crystal, case, functional, result
Ti(CH3)Cl3···N2H4 precursor complex on the gas-phase protolysis pathway to Ti(NH2NH)(CH3)Cl2 + HCl, singlet, ωB97X-D3(BJ), Ti-Cl distance (bond that the reaction breaks) 2.23 Å; Ti-Cl Mayer bond order (bond that the reaction breaks) 1.01; H-N distance (bond that the reaction breaks) 1.02 Å; H-N Mayer bond order (bond that the reaction breaks) 0.98; Ti-N distance (bond that the reaction forms) 2.28 Å; Ti-N Mayer bond order (bond that the reaction forms) 0.41
the transition state of the gas-phase ligand exchange Ti(CH3)Cl3 + SiH2Cl2 → TiH(CH3)Cl2 + SiHCl3, singlet path, ωB97X-D3(BJ), Ti-Cl distance (breaking bond) 2.61 Å; Ti-Cl Mayer bond order (breaking bond) 0.37; Si-H distance (breaking bond) 2.12 Å; Si-H Mayer bond order (breaking bond) 0.17; Ti-H distance (forming bond) 1.69 Å; Ti-H Mayer bond order (forming bond) 0.79
transition state of the gas-phase ligand exchange TiCpCl3 + SiH3N(CH3)2 → Ti(N(CH3)2)CpCl2 + SiH3Cl, singlet path, ωB97X-D3(BJ), Ti-Cl distance (breaking bond) 2.87 Å; Ti-Cl Mayer bond order (breaking bond) 0.31; Si-N distance (breaking bond) 2.33 Å; Si-N Mayer bond order (breaking bond) 0.31; Ti-N distance (forming bond) 1.98 Å; Ti-N Mayer bond order (forming bond) 0.82